Computed values

With HSE06 ΔSCF on r2SCAN+rVV10 geometries, we obtain for a surface O atom (bonded to 3 Al, and to Zn of the adsorbate; 0.2 Å below the adsorbate-free surface's top heavy atom; one of 3 alike) beside reacted ZnEt2 (split into C2H5Zn (on O) and C2H5 (on Al)) on bare α-Al2O3(0001) (coverage 0.73 per nm²) (remark: its lab check passed, but had no case like this; other products may be lower) a core-level O 1s binding energy (from the vacuum level of the adsorbate-free surface, calibrated to one measured line) of 535.62 eV and a core-level O 1s binding-energy shift (relative to the substrate's own line) of 0.39 eV.
Calculations on a surface O atom (bonded to 3 Hf, and to Ru of the adsorbate; 1.6 Å below the adsorbate-free surface's top heavy atom) beside the adsorbed product of the step O-H* + Ru(EtCp)(dmpd) → O-Ru(EtCp)* + Hdmpd (dmpd = 2,4-dimethylpentadienyl) on hydroxylated (1̄11) face of monoclinic-phase HfO₂ bearing 2.3 terminal and 2.3 bridging OH groups per square nanometer (adsorbed at a surface density of 0.76 × 10¹⁴ per cm²) with HSE06 ΔSCF on r2SCAN+rVV10 geometries (remark: its lab check passed, but had no case like this; the product may have lower forms) yield a core-level O 1s binding energy (from the vacuum level of the adsorbate-free surface, calibrated to one measured line) of 535.01 eV and a core-level O 1s binding-energy shift (relative to the substrate's own line) of -0.19 eV.
With HSE06 ΔSCF on r2SCAN+rVV10 geometries, we obtain for an O atom (in C3H6O; bonded to C, and to Si of the surface) of reacted acetone (turned into C4H9O (with CH3 from the slab, on Si)) on α-cristobalite SiO2(101) with 2.4 OSiMe3 and 2.4 OH per nm² (coverage 0.61 per nm²) (remark: its lab check passed, but had no case like this; one of several forms of this termination; other products may be lower) a core-level O 1s binding energy (from the vacuum level of the adsorbate-free surface, calibrated to one measured line) of 536.22 eV and a core-level O 1s binding-energy shift (relative to the substrate's own line) of -1.00 eV.
Calculations on a surface O atom (bonded to Ga, and to Mo of the adsorbate; 0.3 Å above the adsorbate-free surface's top heavy atom) beside the adsorbed product of the step O-MoO2Cl* + H2O → O-MoO2(OH)* + HCl (earlier: MoO2Cl2 binds at O-H and loses Cl as HCl) on a-InGaZnO₄ (6.9 OH/nm²) (adsorbed at a surface density of 0.86 × 10¹⁴ per cm²) with PBEsol ΔSCF on r2SCAN+rVV10 geometries (remark: its lab check passed, but had no case like this; one small patch, and a learned potential made the glass; the surface is metastable, as it has a lower form; the product may have lower forms) yield a core-level O 1s binding energy (from the vacuum level of the adsorbate-free surface, calibrated to one measured line) of 536.50 eV and a core-level O 1s binding-energy shift (relative to the substrate's own line) of 1.86 eV.